tetragonal Zn₅CuNi [No. 123] was studied in r2SCAN, where its average partial charge on nickel by Bader partitioning equals -0.44 e, its average partial charge on copper by Bader partitioning equals -0.29 e and its average partial charge on zinc by Bader partitioning equals 0.15 e.
triclinic SnAg₂BaTe₃Se [No. 1] was studied in r2SCAN+rVV10, where its average partial charge on silver by Bader partitioning equals 0.17 e, its average partial charge on barium by Bader partitioning equals 1.46 e, its average partial charge on tin by Bader partitioning equals 0.92 e, its average partial charge on tellurium by Bader partitioning equals -0.63 e and its average partial charge on selenium by Bader partitioning equals -0.84 e.
Within r2SCAN+U, triclinic MgV₄O₂₀P₄ [No. 1] is found to have an average partial charge on magnesium by Bader partitioning of 1.78 e, an average partial charge on vanadium by Bader partitioning of 2.33 e, an average partial charge on phosphorus by Bader partitioning of 3.89 e and an average partial charge on oxygen by Bader partitioning of -1.33 e.
Within r2SCAN, monoclinic Ga₄Ag₂Mg₃ [No. 12] is found to have an average partial charge on magnesium by Bader partitioning of 1.58 e, an average partial charge on silver by Bader partitioning of -1.10 e and an average partial charge on gallium by Bader partitioning of -0.63 e.
triclinic C₁₃H₁₀BrClN₂PdS [No. 2] was studied in r2SCAN+rVV10, where its average partial charge on chlorine by Bader partitioning equals -0.25 e.
Within r2SCAN, orthorhombic AlMg₂Ca₃ [No. 65] is found to have an average partial charge on calcium by Bader partitioning of 1.23 e, an average partial charge on magnesium by Bader partitioning of -0.84 e and an average partial charge on aluminum by Bader partitioning of -2.00 e.
VRu2Ir [P1] was studied in r2SCAN, where its average partial charge on vanadium by Bader partitioning equals 1.20 e, its average partial charge on ruthenium by Bader partitioning equals -0.26 e and its average partial charge on iridium by Bader partitioning equals -0.69 e.
Within r2SCAN+U, rhombohedral MnZnLa₂O₆ [No. 148] is found to have an average partial charge on lanthanum by Bader partitioning of 2.16 e, an average partial charge on zinc by Bader partitioning of 1.39 e, an average partial charge on manganese by Bader partitioning of 1.98 e and an average partial charge on oxygen by Bader partitioning of -1.28 e.